Calculated properties

compound & symmetry & method & result \\
\hline
Rb$_2$Y$_2$ZrSe$_6$ & #12 & r2SCAN+rVV10 & electron occupation of the 4p subshell per rubidium atom 6.0; Rb 4p-band center vs. VBM (occupied states) -10.62 eV; electron occupation of the 4d subshell per yttrium atom 1.8; electron occupation of the 4d subshell per zirconium atom 2.5; electron occupation of the 4p subshell per selenium atom 4.8; Se 4p-band center vs. VBM (occupied states) -1.79 eV \\
Gd3Sc5O12 & Ia-3d & r2SCAN & electron occupation of the 5d subshell per gadolinium atom 1.1; Gd 5d-band center vs. VBM (occupied states) -2.09 eV; electron occupation of the 4f subshell per gadolinium atom 7.1; Gd 4f-band center vs. VBM (occupied states) -2.21 eV; electron occupation of the 3d subshell per scandium atom 1.2; Sc 3d-band center vs. VBM (occupied states) -1.90 eV \\
C$_{10}$H$_{12}$F$_2$O$_2$S & #4 & r2SCAN+rVV10 & electron occupation of the 2p subshell per carbon atom 2.8; C 2p-band center vs. VBM (occupied states) -4.86 eV; electron occupation of the 1s subshell per hydrogen atom 0.7; H 1s-band center vs. VBM (occupied states) -5.43 eV; electron occupation of the 2p subshell per oxygen atom 4.8; O 2p-band center vs. VBM (occupied states) -3.28 eV \\
Ti$_4$ZnSn & #59 & r2SCAN & electron occupation of the 5p subshell per tin atom 3.3; normalized first moment of the occupied Sn 5p projected density of states about E$_F$ -3.19 eV \\
Ti$_3$Se$_4$ & #176 & r2SCAN & electron occupation of the 3d subshell per titanium atom 2.9; normalized first moment of the occupied Ti 3d projected density of states about E$_F$ -2.38 eV; electron occupation of the 4p subshell per selenium atom 4.6; normalized first moment of the occupied Se 4p projected density of states about E$_F$ -3.97 eV \\
Sc$_3$Ir$_2$Ga$_4$ & #12 & r2SCAN & electron occupation of the 4p subshell per gallium atom 2.4; normalized first moment of the occupied Ga 4p projected density of states about E$_F$ -3.06 eV \\
V2RuGe & P21/m & r2SCAN & electron occupation of the 3d subshell per vanadium atom 4.0; normalized first moment of the occupied V 3d projected density of states about E$_F$ -1.81 eV; electron occupation of the 4d subshell per ruthenium atom 7.4; normalized first moment of the occupied Ru 4d projected density of states about E$_F$ -3.02 eV; electron occupation of the 4s subshell per germanium atom 1.3; normalized first moment of the occupied Ge 4s projected density of states about E$_F$ -9.96 eV \\
KHSeO3 & P-1 & r2SCAN & electron occupation of the 2p subshell per oxygen atom 4.9; O 2p-band center vs. VBM (occupied states) -2.55 eV \\
Pb$_2$PtO$_6$ & #58 & r2SCAN & electron occupation of the 2p subshell per oxygen atom 4.8; O 2p-band center vs. VBM (occupied states) -3.16 eV \\
Ca$_3$Ga$_3$NbSi$_2$O$_{14}$ & #150 & r2SCAN & electron occupation of the 4s subshell per gallium atom 0.5; Ga 4s-band center vs. VBM (occupied states) -5.59 eV; electron occupation of the 4p subshell per gallium atom 0.8; Ga 4p-band center vs. VBM (occupied states) -3.40 eV; electron occupation of the 4d subshell per niobium atom 2.5; Nb 4d-band center vs. VBM (occupied states) -3.32 eV \\
Ba$_2$RhNbO$_6$ & #225 & r2SCAN & electron occupation of the 2p subshell per oxygen atom 5.1; O 2p-band center vs. VBM (occupied states) -3.45 eV \\
K$_2$SrCaF$_6$ & #14 & r2SCAN & electron occupation of the 3p subshell per potassium atom 6.0; K 3p-band center vs. VBM (occupied states) -9.41 eV; electron occupation of the 2p subshell per fluorine atom 5.8; F 2p-band center vs. VBM (occupied states) -0.50 eV \\